Calculated properties

Calculations on an O atom (neighbours Ga at 1.84 Å (which has 4 O), Zn at 1.90 Å (3 O), Zn at 1.93 Å (4 O); 2.9 Å from the defect) at an O vacancy (charge +1; the missing O was bonded to 1 Ga and 2 Zn; nearest metals Ga at 1.6 Å, Zn at 1.9 Å, Zn at 1.9 Å, Zn at 3.4 Å and Zn at 3.5 Å) in amorphous Ga-Zn oxide (Ga:Zn = 1:1) with HSE06 on r2SCAN geometries (remark: not checked against measurements; a learned potential made the glass; this form is never the stable one in HSE06) yield an isotropic component of the ¹⁷O hyperfine tensor of -48.5 MHz, a ¹⁷O hyperfine principal value (smallest in magnitude) of -42.4 MHz, a principal ¹⁷O hyperfine coupling constant of intermediate magnitude of -43.0 MHz and a ¹⁷O hyperfine coupling A_zz (largest-magnitude principal value) of -60.0 MHz.

Calculations on an O atom (neighbours Ga at 1.91 Å (which has 4 O), In at 2.12 Å (5 O), In at 2.19 Å (5 O); H at 2.20 Å; 2.2 Å from the defect) at interstitial H (charge 0; as H on metal; nearest metals Zn at 1.7 Å, In at 2.2 Å, In at 2.8 Å, In at 3.0 Å and Ga at 3.2 Å) in amorphous In-Ga-Zn oxide (In:Ga:Zn = 10:1:1) with HSE06 on r2SCAN geometries (remark: a learned potential made the glass; the structure isn't a minimum in HSE06; this form is never the stable one in HSE06) yield an isotropic component of the ¹⁷O hyperfine tensor of -51.0 MHz, a ¹⁷O hyperfine principal value (smallest in magnitude) of -24.0 MHz, a principal ¹⁷O hyperfine coupling constant of intermediate magnitude of -26.0 MHz and a ¹⁷O hyperfine coupling A_zz (largest-magnitude principal value) of -103 MHz.